{"formula": "GeSi3", "sg": "P-4m2", "case": "In on Si's site, an ordered alloy, on the 2g site with 2 Si + 2 Ge neighbours at a mean 2.38 Å", "xc": "DFT (r2SCAN)", "nearest-neighbour In–Si distance, charge state -1 [Å]": 2.51, "distance of the In atom from the lattice site, charge -1 [Å]": 0.02}
{"formula": "3C-carborundum", "case": "indium incorporated on the carbon sublattice", "xc": "DFT (r2SCAN)", "remark": "this charge state isn't settled", "nearest-neighbour In–Si distance, charge state +3 [Å]": 2.35, "distance of the In atom from the lattice site, charge +3 [Å]": 0.13, "nearest-neighbour In–Si distance, charge state +2 [Å]": 2.35, "distance of the In atom from the lattice site, charge +2 [Å]": 0.00, "nearest-neighbour In–Si distance, charge state +1 [Å]": 2.30, "distance of the In atom from the lattice site, charge +1 [Å]": 0.05}
{"formula": "zinc-blende Ge0.5Si0.5", "case": "indium incorporated on the germanium sublattice", "xc": "hybrid DFT (HSE06)", "remark": "this charge state isn't settled", "nearest-neighbour In–Si distance, charge state +1 [Å]": 2.48, "distance of the In atom from the lattice site, charge +1 [Å]": 0.05}